Simulation summary

6-cation-layer free-standing (001) slab of α-PbO2-structured TiO2 (Pbcn), indexed using lattice parameters 4.5, 5.5 and 4.9 Å, 2×1 simulation cell, 5 H2O per 50 Å² added to each of the two surfaces / r²SCAN+rVV10 (remark: not checked against measurements) / mean cation–OH bond distance for 2-fold coordinated OH at the surface 2.03 Å / mean QTAIM charge of surface OH with 2 nearest-neighbour cations -0.63 e / ⟨q_Bader⟩ of surface H2O not bound to cations 0.01 e / mean cation–H2O bond distance for 1-fold coordinated H2O at the surface 2.11 Å / ⟨q_Bader⟩ of μ_1-H2O at the surface 0.02 e